DFT results

When a surface Ti atom (bonded to 5 O, and to C of the adsorbate; 0.7 Å below the adsorbate-free surface's top heavy atom) beside intact adsorbed AlMe3 on clean anatase TiO₂(101) surface (surface concentration Γ = 0.86 nm⁻²) is calculated with r2SCAN ΔSCF on r2SCAN+rVV10 geometries (remark: its lab check passed, but had no case like this; its calibration, in a metal, may not carry over; less sure, as electrons probably drifted into a level that the hole pulls down; less sure for a transition metal in a compound), the E_B(Ti 2p3/2) (adsorbate-free surface E_vac = 0, calibrated to one experimental line) is 463.23 eV.

When a Ti atom (bonded to 2 N at 2.11 Å, 3 O at 2.15 to 2.25 Å and 1 Ti at 2.89 Å; 2.0 Å from the defect's centre; in the electrode's outer plane that the polarization points towards) at an N vacancy (1.1 Å into the electrode from the electrode's outer plane that the polarization points towards) in a stack of orthorhombic Hf₀.₅Zr₀.₅O₂ thin film between (111)-oriented TiN electrodes, with 5.6 additional oxygen atoms per square nanometer is calculated with r2SCAN ΔSCF (remark: atoms' shifts narrowly missed their lab check; one small model of the interface; the oxide has a head-to-head domain wall), the Fermi-level-referenced Ti 2p3/2 binding energy (calibrated with one measured line) is 454.62 eV and the Ti 2p BE shift vs. the mean BE inside the defect-free electrode is -0.53 eV.

We ran PBEsol ΔSCF on r2SCAN+rVV10 geometries on a surface Ti atom (bonded to 7 Si, and to N of the adsorbate; 0.2 Å above the adsorbate-free surface's top heavy atom) beside intact adsorbed ZrCp(NMe2)3 on pristine C54 TiSi₂(001) (surface concentration Γ = 0.64 nm⁻²) (remark: its lab check passed, but had no case like this; the thin slab distorts; the surface is metastable, as it has a lower form; its calibration, in a metal, may not carry over; at best metastable, as a reacted form is lower) and found that its Ti 2p3/2 core-level binding energy relative to E_F (calibrated against one experimental peak) is 454.08 eV.

When a Ti atom (in C4H12N2Ti; bonded to 2 N, and to 3 Ir of the surface) of the adsorbed product of the step Ti(NMe2)3* → Ti(NMe2)2* + NMe2* (earlier: Ti(NMe2)4 dissociates at its bond to NMe2) on bare Ir(111) (coverage 0.98 per nm²) is calculated with r2SCAN ΔSCF on r2SCAN+rVV10 geometries (remark: its lab check passed, but had no case like this; its calibration, in a metal, may not carry over; the product may have lower forms; less sure for a transition metal in a compound), the Ti 2p3/2 core-level binding energy relative to E_F (calibrated against one experimental peak) is 454.61 eV.

When a surface Ti atom (bonded to 9 Ti, and to 2 O and 3 C of the adsorbate; level with the adsorbate-free surface's top heavy atom) beside reacted Mo(CO)6 (split into C4MoO4 (on Ti), C (on Ti), O (on Ti) and CO (on Ti)) on clean Ti(0001) (surface concentration Γ = 0.84 nm⁻²) is calculated with r2SCAN ΔSCF on r2SCAN+rVV10 geometries (remark: its lab check passed, but had no case like this; other products may be lower), the Ti 2p3/2 core-level binding energy relative to E_F (calibrated against one experimental peak) is 453.76 eV, the Ti 2p3/2 CLS relative to the substrate component is 0.03 eV, the Ti 2p3/2 CLS in the initial-state approximation, relative to the substrate peak is -0.09 eV and the Ti 2p3/2 XPS shift due to final-state effects, measured from the substrate's own peak is 0.12 eV.

When a Ti atom (bonded to 5 N at 2.02 to 2.14 Å and 1 H at 2.08 Å; bonded to the added H; in the electrode's outer plane) at H on O's site (2.0 Å into the amorphous SiO2 from the electrode's outer plane) in a stack of a-SiO₂ between two TiN(001) contacts (1.7 extra O/nm²) is calculated with r2SCAN ΔSCF (remark: atoms' shifts narrowly missed their lab check; one small model of the interface), the Fermi-level-referenced Ti 2p3/2 binding energy (calibrated with one measured line) is 455.23 eV and the Ti 2p BE shift vs. the mean BE inside the defect-free electrode is 0.13 eV.

We ran r2SCAN ΔSCF on a Ti atom (bonded to 1 O at 1.81 Å and 5 N at 2.04 to 2.23 Å; bonded to the added O; in the electrode's outer plane) at interstitial O (1.8 Å into the amorphous Ta2O5 from the electrode's outer plane) in a stack of amorphous Ta2O5 between TiN(001) electrodes with 5.2 more O per nm² (remark: atoms' shifts narrowly missed their lab check; one small model of the interface; includes a wider rearrangement of the stack; atoms move off their sites) and found that its Fermi-level-referenced Ti 2p3/2 binding energy (calibrated with one measured line) is 455.95 eV and its Ti 2p BE shift vs. the mean BE inside the defect-free electrode is 0.89 eV.

We ran r2SCAN ΔSCF on a Ti atom (bonded to 4 O at 1.75 to 2.09 Å and 2 N at 2.13 to 2.27 Å; bonded to the added O; 1.2 Å outside the electrode's outer plane) at interstitial O (2.5 Å into the monoclinic ZrO2(010) from the electrode's outer plane) in a stack of monoclinic ZrO₂(010) sandwiched between TiN(001) electrodes with an excess of 5.5 O atoms/nm² (remark: atoms' shifts narrowly missed their lab check; one small model of the interface; includes a wider rearrangement of the stack; atoms move off their sites) and found that its Fermi-level-referenced Ti 2p3/2 binding energy (calibrated with one measured line) is 456.39 eV and its Ti 2p BE shift vs. the mean BE inside the defect-free electrode is 1.35 eV.

When a Ti atom (bonded to 5 N at 2.02 to 2.17 Å and 1 O at 2.15 Å; bonded to the added O; 4.4 Å into the electrode from the electrode's other outer plane) at O on N's site (4.4 Å into the electrode from the electrode's outer plane) in a stack of monoclinic HfO₂(010) sandwiched between TiN(001) electrodes with an excess of 7.5 O atoms/nm² is calculated with PBEsol ΔSCF on r2SCAN geometries (remark: atoms' shifts narrowly missed their lab check; one small model of the interface), the Fermi-level-referenced Ti 2p3/2 binding energy (calibrated with one measured line) is 455.72 eV, the Ti 2p BE shift vs. the mean BE inside the defect-free electrode is 0.14 eV, the Ti 2p initial-state shift with respect to the average binding energy in the electrode interior of the defect-free stack is 0.19 eV and the Ti 2p BE shift due to core-hole screening, relative to the mean line inside the electrode with the defect absent is -0.05 eV.

We ran PBEsol ΔSCF on r2SCAN+rVV10 geometries on a surface Ti atom (bonded to 3 N, and to 2 F of the adsorbate; 1.0 Å above the adsorbate-free surface's top heavy atom) beside reacted XeF2 (split into Xe (with no bond to the surface) and 2 × F (on Ti)) on NH/TiN(111) (1 ML, bulk-continuation N sites) (surface concentration Γ = 1.08 nm⁻²) (remark: its lab check passed, but had no case like this; an idealized termination; its calibration, in a metal, may not carry over; other products may be lower) and found that its Ti 2p3/2 core-level binding energy relative to E_F (calibrated against one experimental peak) is 456.05 eV.

We ran r2SCAN ΔSCF on r2SCAN+rVV10 geometries on a Ti atom (bonded to 4 O, and to 3 O of the surface) of intact adsorbed Ti(OMe)4 on bare α-Al₂O₃ (0001) substrate (surface concentration Γ = 0.73 nm⁻²) (remark: its lab check passed, but had no case like this; its calibration, in a metal, may not carry over; less sure, as electrons probably drifted into a level that the hole pulls down; less sure for a transition metal in a compound) and found that its E_B(Ti 2p3/2) (adsorbate-free surface E_vac = 0, calibrated to one experimental line) is 463.49 eV.

We ran HSE06 ΔSCF on r2SCAN+rVV10 geometries on a Ti atom (in C9H21O3Ti; bonded to 3 O, and to O of the surface) of the adsorbed product of the step O-H* + Ti(OiPr)4 → O-Ti(OiPr)3* + iPrOH on hydroxylated (111) surface of bixbyite-type In₂O₃ with a bridging OH coverage of 3.4 nm⁻² (surface concentration Γ = 0.56 nm⁻²) (remark: its lab check passed, but had no case like this; its calibration, in a metal, may not carry over; the product may have lower forms; less sure for a transition metal in a compound) and found that its E_B(Ti 2p3/2) (adsorbate-free surface E_vac = 0, calibrated to one experimental line) is 461.60 eV.